Q: What does HSE give for CMnY [No. 131] (remark: not the ground state; doubtful)?
A: The c$_{44}$ is 53.82 GPa, the ν (Hill average) is 0.265, the longitudinal sound velocity v$_l$ (polycrystalline) is 5.672 km/s, the transverse sound velocity v$_t$ of the polycrystalline aggregate is 3.207 km/s and the Debye temperature derived from elastic moduli is 411.7 K.